| formula | symmetry | functional | HSE06 rms displacement of Ga along one axis at 298 K [Å] | average vibrational frequency of Ga (HSE06) [cm⁻¹] |
|---|---|---|---|---|
| GaCrO3 | C2/c | harmonic phonons in HSE06 (as a correction to r2SCAN's, with PBEsol+U's Born charges) | 0.061 | 256 |